DFT results

DFT (r2SCAN) gives V2MnB2 (vanadium manganese boride) (P4/mbm) a formation energy per atom of -0.69 eV/atom. hybrid DFT (HSE06) gives Bi2Pa2NpHfO12 (C2/m) a formation energy per atom of -2.99 eV/atom.